r²SCAN-L predicts that Co$_3$U (R-3m) (+1.5% biaxial strain in the (0001) plane) has an electronic density of states near the Fermi level (within about 0.4 eV) of 1.626 states/eV per atom. PBEsol predicts that Ti2SiWC4 (P3m1) has an electronic density of states near the Fermi level (within about 0.4 eV) of 0.337 states/eV per atom. HSE06 gives Ir$_7$CoRu$_4$ (C2) an electronic density of states near the Fermi level (within about 0.4 eV) of 0.689 states/eV per atom. HSE06 predicts that Ta6O (C2/m) (at 6 GPa) has an electronic density of states near the Fermi level (within about 0.4 eV) of 0.415 states/eV per atom. PBEsol+U+SOC predicts that BiLa$_6$Se$_8$ (Fm-3m) has an electronic density of states near the Fermi level (within about 0.4 eV) of 0.549 states/eV per atom. AM05+U+SOC gives ZnAu$_2$O$_4$ (Fd-3m) (remark: doubtful: a missing or small moment may come from starting with too little spin, or none) an electronic density of states near the Fermi level (within about 0.4 eV) of 1.083 states/eV per atom. r2SCAN predicts that B$_5$Al$_3$PSb$_7$ (Pmm2) (-0.8% uniaxial strain along [100]) has an electronic density of states near the Fermi level (within about 0.4 eV) of 0.065 states/eV per atom, an energy relative to the unstrained structure of 0.607 meV per atom and a stress along the uniaxial loading direction (positive for tension) of -1.066 GPa. vdW-DF2 gives CdLi$_5$Y$_4$La$_2$ (I4/mmm) an electronic density of states near the Fermi level (within about 0.4 eV) of 1.234 states/eV per atom.